DFT results

F/H-terminated GaN(10-10) (one F per surface Ga, one H per surface N), etch step *GaF + *NH + HF(g) + HF(g) → *GaF-F + *NH-H + HF(g) (HF splitting its H-F bond over GaF and NH, with a second HF as the proton's relay), lateral cell size: 0.99 nm² by r2SCAN+rVV10 (remark: the saddle covers only a later part of the step; charges from the smooth valence density) => Bader charge of the reacting Ga atom at the transition state 1.83 e, Bader charge of the reacting N atom at the transition state -1.55 e
(110)-oriented GaP with a clean surface, etch step NF3(g) → F (on 1 Ga) + NF2 (on 1 P) (NF3 breaking its N-F bond), in-plane supercell area: 1.25 nm2 by r2SCAN+rVV10 => Bader charge of the reacting Ga atom at the transition state 0.96 e, Bader charge of the reacting P atom at the transition state -0.80 e, Bader charge of the reacting N atom at the transition state 0.84 e, Bader charge of the reacting F atom at the transition state -0.41 e